Calculations on the monocation [Cu(NH$_2$OH)$_3$]⁺ in water solution (trigonal planar, singlet, ligand bound by 3 amine N, protonated at O on N ×3; ligand, in any protonation state: hydroxylamine) with ωB97M-V/SMD//B3LYP-D4 with 12 explicit outer waters (remark: a species may have a lower form) yield a total outer-water charge (IAO) of 0.11 e.

Calculations on aqueous [Hg(C2H7NO)2]²⁺ (roughly seesaw, singlet, ligand bound by 2 alcohol OH and 2 amine N, protonated at coordinated alcohol O ×2; ligand, in any protonation state: ethanolamine) with ωB97M-V/SMD//B3LYP-D4 with 12 explicit outer waters yield a total outer-water charge (IAO) of 0.19 e.